First-principles data

DFT-HSE06 run on a Ga vacancy near the interface of Al2O3 on Ga-terminated GaAs(001), 6.1 Å into the GaAs from interface 1, the upper cation-terminated (001) face of GaAs against Al2O3, at a site bonded to 4 As (remark: one site in one model; a metastable level; the defect moves or rebonds away from this site; not converged with the cell's size; this method missed its lab check) finished: vertical level above valence band of GaAs (charge 0 to +1) = 0.50 eV, relaxation energy after the vertical transition (charge 0 to +1) = 0.44 eV, mass-weighted displacement ΔQ between the charge states (+1/0) = 5.0 amu^½ Å
DFT-HSE06 run on an As vacancy near the interface of pseudomorphic Al0.25Ga0.75As on GaAs(001), 9.2 Å into the GaAs from interface 1, at a site bonded to 4 Ga (remark: one site in one model; a metastable level; this method missed its lab check) finished: vertical level above valence band of GaAs (charge +1 to 0) = 1.15 eV, relaxation energy after the vertical transition (charge +1 to 0) = 0.40 eV, vertical level above valence band of GaAs (charge 0 to +1) = 0.36 eV, relaxation energy after the vertical transition (charge 0 to +1) = 0.39 eV, mass-weighted displacement ΔQ between the charge states (+1/0) = 6.5 amu^½ Å